DFT results

Q: What does HSE give for a (20-1) slab of TeSe5 (space group No. 5) (terminated by a half-occupied layer of Te, with Se beneath, from the bulk band edges)?
A: The ionization energy is 5.27 eV.

Q: What does RPA+ on HSE06's orbitals give for migration of the vanadium interstitial in gallium phosphide (q=0, unpaired electrons: 5)?
A: The migration barrier (in all three dimensions) is 0.91 eV.

Task: estimate the HSE result for an Y–Sr defect pair (YHf–SrHf) in monoclinic hafnium oxide (space group No. 14) (remark: the host may rearrange around Sr_Hf–Y_Hf(0); the host may rearrange around Sr_Hf(0)).
Answer: binding energy (positive if they attract) (between neutral defects) 0.64 eV

Q: What does HSE give for the Cd vacancy (VCd) in Cd3TeS2 (space group No. 43) (site 16b at 0.02 0.08 0.51)?
A: The transition level above valence band (+2/0) is 0.41 eV, the transition level below conduction band (+2/0) is 1.26 eV, the transition level above valence band (0/-1) is 0.94 eV, the transition level below conduction band (0/-1) is 0.74 eV, the transition level above valence band (-1/-2) is 0.98 eV and the transition level below conduction band (-1/-2) is 0.69 eV.

Q: What does r²SCAN give for a (112) slab of zinc sulfate (space group No. 63) (O-terminated, with O and O beneath, from the bulk band edges)?
A: The ionization energy is 8.21 eV.

Q: What does HSE give for a (20-1) slab of AsTeSe (space group No. 12) (Se-terminated, with Te beneath, from the bulk band edges)?
A: The ionization energy is 4.75 eV.

Task: estimate the r2SCAN with HSE06 band edges result for O-site F (FO) in Zr3SiO8 (space group No. 121) (site 8i at 0.19 0.19 0.16) (remark: further charges may be stable).
Answer: transition level above valence band (+1/0) 4.80 eV and transition level below conduction band (+1/0) 0.85 eV

Q: What does r2SCAN with HSE06 band edges give for V on Zn's site in Y2ZnS4 (space group Pnma) (remark: further charges may be stable)?
A: The transition level above valence band (+3/+2) is 0.30 eV, the transition level below conduction band (+3/+2) is 3.08 eV, the transition level above valence band (+2/+1) is 0.66 eV, the transition level below conduction band (+2/+1) is 2.72 eV, the transition level above valence band (+1/0) is 1.98 eV and the transition level below conduction band (+1/0) is 1.40 eV.